Computed values

DFT-HSE06 predicts that BiCmI6 (C2) has a calculated band gap of 3.41 eV.